Q: What does r²SCAN give for FeAlGa [Fdd2]?
A: The average distance between Ga and its 10 nearest neighbours is 2.572 angstrom.